Simulation summary

We ran PBE on P2TaOsO8 (space group I-4) and found that its net magnetic moment is 0.25 μB per atom.
When Nb$_{2}$CrN$_{3}$ (space group Immm, #71) is calculated with LDA, the density of states within about 0.2 eV of the Fermi level is 0.621 states/eV per atom, the spin polarisation near the Fermi level is 35.34 % and the largest spin moment on one atom is 2.200 μB.
We ran PBEsol on Hf$_{3}$Al$_{3}$C$_{5}$ (space group P6$_{3}$/mmc, #194) (+1% biaxial strain parallel to (0001)) and found that its volume is 11.9 Å³ per atom.
We ran MACE-MPA-0 (machine-learned potential) on Fe$_{2}$CoNi$_{2}$ (space group R$\bar{3}$m, #166) (remark: without LO-TO splitting) and found that its highest zone-center phonon frequency is 250 cm⁻¹.